Calculations on CuAgCs₂O₄ [Amm2, #38] with r²SCAN (remark: doubtful) yield a mean electron mass of 2.16 m_e.
With r²SCAN, we obtain for the (110) surface of ScZrRuIr [F-43m] (4.5 Å film) a density of states within about 0.2 eV of the Fermi level of 0.439 states/eV per atom.
With HSEsol, we obtain for iron substituting for cobalt (site 2 of 3) in CuNi₆Co₅ [Cmmm, #65] (1/15 substitution) (remark: doubtful: the run may have ended in a false, metastable or unconverged electronic or spin state) a density of states within about 0.4 eV of the Fermi level of 0.286 states/eV per atom, a spin polarisation near the Fermi level of -26.20 % and a net spin moment of the cell of 42.7 μB.
Calculations on RbCdBiBr6 [P312] with HSE yield a computed band gap of 4.39 eV.
With HSE, we obtain for a two-dimensional crystal of GaIn₃Se₃S (remark: doubtful) an electron affinity of 4.04 eV.
With GGA-PBEsol, we obtain for a neutral aluminum vacancy defect in Al₃MnY₃Ge₂ [P-62m, #189] (27-atom supercell, referenced to the pure elements) (remark: not the ground state) a defect formation energy of 2.32 eV.
With HSE, we obtain for a neutral Cl vacancy (site 2 of 2) in ScAlCl6 [R3] (32-atom cell) a computed widest gap near the Fermi level of 4.717 eV, a net spin moment of the cell of 1 μB and a largest spin moment on one atom of 0.469 μB.
Calculations on a (0001)-oriented In₂Se surface [P6₃/mmc, #194] (22.5 Å thick film) with r2SCAN+SOC yield a density of states within about 0.2 eV of the Fermi level of 0.255 states/eV per atom.
Calculations on Y2LuScO6 [P21/c] with r²SCAN (remark: doubtful) yield a hole mass (harmonic mean over directions) of 1.282 m_e.
With GGA-PBEsol, we obtain for Cd₃MgS₂Se₂ [Cm, #8] a computed band gap of 0.88 eV.
With HSE, we obtain for neutral lithium at an interstitial site in MoSrF₆ [P312, #149] (24-atom supercell, referenced to the pure elements) (remark: doubtful: it includes the strain energy of another functional's geometry) a defect formation energy of -2.46 eV.
With HSE, we obtain for a (100)-oriented Al₄Mo surface [I4/m, #87] (6.5 Å thick film) a work function of 4.70 eV.